Computed values

Crystal & Space group & Case & Method & Remark & Magnetic moment [μB/atom] \\
\hline
NiLaO$_{4}$ & P$\bar{1}$ & uniaxial strain ∥ [001]: +2% & DFT (r2SCAN) & - & 0.17 \\
Tl$_{2}$VF$_{4}$ & I4/mmm & under biaxial strain of +1.6% in the (001) plane & DFT-LDA & - & 0.42 \\
Zr2FeZn & P4/mmm & - & TASK & - & 0.12 \\
MnW$_{2}$S$_{4}$Se$_{2}$ & P3m1 & - & PBEsol+SOC & not the ground state & 0.16 \\
Cu$_{2}$V & Cmcm & in the VAu$_{2}$ lattice & DFT (r2SCAN) & - & 0.00 \\
Cr$_{2}$La$_{2}$O$_{3}$Se$_{2}$ & I4/mmm & - & DFT (PBEsol) & not the ground state & 0.76 \\
V$_{4}$SiS$_{8}$ & F$\bar{4}$3m & - & rMS-RPBEl & - & 0.31 \\
CaRu2S2O4 & C2 & - & DFT (PBEsol) & doubtful & 0.01 \\
NiCo$_{2}$Ru$_{2}$ & P2/m & -3% (001) biaxial strain, out-of-plane dimension fixed & hybrid DFT (HSE06) & - & 1.27 \\
CuPdTiY & F$\bar{4}$3m & - & r²SCAN+D3(BJ)-ATM & - & 0.44 \\
RuCs$_{2}$Br$_{6}$ & Fm$\bar{3}$m & - & HSE12s & - & 0.22 \\
Rb2FeRuO6 & R3m & - & DFT (r2SCAN) & - & 0.18 \\
cubic perovskite FeCaO$_{3}$ & - & in the SrFeO$_{3}$ lattice & optB88-vdW & - & 0.69 \\
Hf2MnRu & Fm-3m & - & DFT (PBEsol) & - & 0.10 \\
RuLiF$_{6}$ & P312 & under biaxial strain of -1.2% in the (0001) plane & hybrid DFT (HSE06) & - & 0.38 \\
Cd$_{4}$Mo & Im$\bar{3}$m & - & optB86b-vdW+SOC & - & 0.45 \\
Hf3V2CN4 & P3m1 & - & DFT (r2SCAN) & - & 0.27 \\
Zn$_{2}$Fe$_{2}$OTe$_{3}$ & C222 & - & optB86b-vdW & - & 0.00 \\
CoNiS$_{2}$ & P$\bar{4}$m2 & - & r²SCAN+rVV10 & - & 0.00 \\
SnCu$_{2}$SiO$_{6}$ & Pmm2 & +2.25% shear, axes [100] and [010] & SCAN & not the ground state & 0.20 \\
TbNaO$_{2}$ & I4$_{1}$/amd & - & LDA+U & - & 1.50 \\
NiIr$_{2}$ & P$\bar{3}$m1 & - & PBEsol+SOC & - & 0.03 \\
ZnMnSn & P4/nmm & on the lattice of MgMnSn & hybrid DFT (HSE06) & - & 1.38 \\
Ru2Co3Ag & P4/mmm & - & DFT (r2SCAN) & - & 1.07 \\
Co$_{2}$YP$_{2}$ & I4/mmm & under biaxial strain of -0.8% in the (100) plane & revTPSS & - & 0.28 \\
RhIrFeW & I$\bar{4}$m2 & - & DFT (PBEsol) & - & 0.57 \\
MnGa2 & P4/mmm & - & rSCAN & - & 0.68 \\
Fe$_{2}$W & Fd$\bar{3}$m & - & r²SCAN+SOC & - & 1.65 \\
InVAsF$_{6}$ & P3 & - & mBJ & - & 0.33 \\
GaInMn$_{6}$C$_{2}$ & Fm$\bar{3}$m & - & LDA (VWN) & - & 1.24 \\
AlPtNiMn & F$\bar{4}$3m & - & DFT (PBEsol) & - & 1.03 \\
FeCa$_{2}$O$_{3}$ & Immm & in the Sr$_{2}$FeO$_{3}$ lattice & optB86b-vdW & - & 0.43 \\